Computed values

Formula; Theory; Remark; Result
the reaction SiFI2* → SiFI* + I* on Si-terminated MnP-type RhSi(011) (axes b < a < c); harmonic transition-state theory on rev-vdW-DF2; "this method missed its lab check on barriers; no saddle was found on the path"; log10 of the backward rate constant in s⁻¹ (300 °C, per site at unit coverages) 8.5
CH2CHC bound to the (001) face of β-Mo2N terminated by both molybdenum and nitrogen; rev-vdW-DF2; the program warned about an electronic state; "net Bader charge on the adsorbate -1.10 e; work function change on adsorption (one adsorbate per 1.08 nm²) -0.08 eV; highest harmonic wavenumber of the adsorbate 3107 cm-1"